Simulation summary

Compound & Space group & Functional & Result & expt. \\
\hline
CuBiO$_{2}$ & P2$_{1}$/m, #11 & r2SCAN+rVV10 & theoretical density 8.03 g/cm^3; decomposition energy (negative if stable) 62 meV per atom; atomisation energy per atom 4.07 eV atom⁻¹ & - \\
orthorhombic GeSe & - & r2SCAN+D4 & theoretical density 5.22 g/cm^3; decomposition energy (negative if stable) 18 meV per atom & density 5.52 g/cm³ (orthorhombic) \\
SrIr2B2 & I4/mmm & GGA-PBE & theoretical density 9.93 g/cm^3; atomisation energy per atom 6.29 eV atom⁻¹; total DOS at the Fermi energy 0.16 per eV per atom & - \\
MgLaSi & I4/mmm, #139 & r²SCAN & theoretical density 4.26 g/cm^3; decomposition energy (negative if stable) 21 meV per atom; atomisation energy per atom 4.02 eV atom⁻¹; total DOS at the Fermi energy 0.43 per eV per atom & - \\
InPO$_{4}$ & I4$_{1}$/amd, #141 & r²SCAN & theoretical density 5.28 g/cm^3; decomposition energy (negative if stable) 38 meV per atom; atomisation energy per atom 5.07 eV atom⁻¹ & InPO4 (orthorhombic, Cmcm): density 4.9 g/cm³ (298 K) \\
ThLuSb & I4/mmm, #139 & r2SCAN+rVV10 & theoretical density 10.38 g/cm^3; atomisation energy per atom 5.34 eV atom⁻¹; total DOS at the Fermi energy 0.786 per eV per atom & - \\
Tl2CuInCl6 & R3 & r2SCAN+rVV10 & theoretical density 5.20 g/cm^3; atomisation energy per atom 3.14 eV atom⁻¹ & - \\
CdSiO$_{3}$ & R$\bar{3}$, #148 & r²SCAN & theoretical density 6.05 g/cm^3; decomposition energy (negative if stable) 151 meV per atom; atomisation energy per atom 5.07 eV atom⁻¹ & CdSiO3 (orthorhombic): density 4.93 g/cm³ (298 K) \\
Rh$_{5}$Ba$_{2}$B$_{4}$ & Fmmm, #69 & r²SCAN & theoretical density 8.35 g/cm^3; decomposition energy (negative if stable) 6 meV per atom; atomisation energy per atom 5.63 eV atom⁻¹; total DOS at the Fermi energy 0.44 per eV per atom & - \\
Ta2SeS2 & R3m & r2SCAN+rVV10 & theoretical density 9.15 g/cm^3; decomposition energy (negative if stable) -8 meV per atom; atomisation energy per atom 6.26 eV atom⁻¹; total DOS at the Fermi energy 0.19 per eV per atom & - \\
TlCuO & C2/m & r2SCAN+rVV10 & theoretical density 8.06 g/cm^3; decomposition energy (negative if stable) 77 meV per atom; atomisation energy per atom 3.64 eV atom⁻¹ & - \\
PbGeS2 & P1 & r2SCAN+rVV10 & theoretical density 5.92 g/cm^3; atomisation energy per atom 3.80 eV atom⁻¹ & - \\